scalar-relativistic CCSD(T) run on isolated neutral La–Pb atom pair, most stable electronic state found, E = 0 for the dissociated atoms (remark: not checked against measurements; less sure, as one determinant describes the pair poorly) finished: E_int at R = 0.8 Å = 969.6 eV
scalar-relativistic MP2 run on isolated neutral Re–Ir atom pair, most stable electronic state found, E = 0 for the dissociated atoms (remark: not checked against measurements; lacks spin-orbit coupling, which matters here; less sure, as one determinant describes the pair poorly) finished: E_int at R = 1.3 Å = 63.01 eV, E_int at R = 2 Å = -3.639 eV
scalar-relativistic MP2 run on an isolated pair of neutral Ta and Pb atoms, lowest electronic state found, relative to the separate atoms (remark: not checked against measurements; lacks spin-orbit coupling, which matters here) finished: E_int at R = 2.2 Å = -0.896 eV, E_int at R = 2.4 Å = -1.046 eV
scalar-relativistic Hartree-Fock run on isolated neutral Lu–Re atom pair, most stable electronic state found, E = 0 for the dissociated atoms (remark: not checked against measurements) finished: E_int at R = 0.9 Å = 440.9 eV, E_int at R = 1 Å = 262.2 eV
scalar-relativistic PBE0 run on isolated neutral Os–Tl atom pair, most stable electronic state found, E = 0 for the dissociated atoms (remark: not checked against measurements) finished: E_int at R = 0.45 Å = 8059.4 eV, E_int at R = 0.5 Å = 5588.0 eV, E_int at R = 0.6 Å = 2890.5 eV, E_int at R = 0.7 Å = 1612.3 eV, E_int at R = 0.8 Å = 939.0 eV, E_int at R = 0.9 Å = 565.5 eV